At the SG4 level, NiPtIr2 (space group Pmmm, #47) shows a mean density of states in a window of roughly ±0.2 eV centred on EF of 1.271 states/eV per atom, a Fermi-surface average of vF of 3.023 10⁵ m/s, an arithmetic mean of the Voigt and Reuss shear moduli of 144.6 GPa, a polycrystalline Young's modulus (Hill) of 378.1 GPa, a Poisson's ratio (Voigt–Reuss–Hill average) of 0.307 and a vL (polycrystal) of 5.140 km/s. At the MVS level, TiO2 (space group Pna2_1, #33) (-2% uniaxial strain along [010]) shows a calculated band gap Eg of 4.0 eV. Experimentally, unstrained TiO2 (anatase, I41/amd) has a band gap of 3.2 eV (bulk value). According to AM05, CdSiF6 (space group R-3, #148) (on the lattice of HgSiF6) has a calculated band gap Eg of 4.9 eV. At the PBEsol level, ordered Ga0.875Al0.125N (space group R3m, #160) shows a calculated band gap Eg of 1.9 eV. At the r²SCAN level, AuRb2Cs2I2Br (space group Cmmm, #65) shows a conduction-band effective mass of 0.76 m_0. At the r2SCAN+D3(BJ) level, Pt5S3Se5Te2 (space group P3m1) (-3% biaxial strain in the (0001) plane, other dimensions held) shows a mean density of states in a window of roughly ±0.4 eV centred on EF of 0.236 states/eV per atom and a mean biaxial stress (tension positive) of -7.564 GPa. At the LDA level, V5Ge (space group Cmmm, #65) shows a mean density of states in a window of roughly ±0.4 eV centred on EF of 1.032 states/eV per atom. According to r²SCAN, Pd2MgCaO6 (space group Amm2, #38) (remark: doubtful) has a conduction-band effective mass of 1.08 m_0. At the AM05 level, AuTi2 (space group I4/mmm, #139) shows a bulk modulus of 148 GPa. At the r²SCAN level, ordered Sn0.4Ge0.6S0.4Se0.6 (space group R3m, #160) (-0.75% uniaxial strain along [0001]) (remark: doubtful: the gap is so narrow that the bands may be crossed or inverted) shows a calculated band gap Eg of 0.1 eV. At the PBEsol level, RuTa2Ti2 (space group I4/mmm, #139) (on the lattice of Ti2Mo2Ru) (remark: without LO-TO splitting) shows a highest-frequency Γ mode without LO–TO splitting of 344 cm⁻¹. According to HSE06, Mo2YSi2C (space group P4/mmm, #123) (remark: doubtful: it includes the strain energy of another functional's geometry) has a formation energy from the elements of -0.5 eV/atom.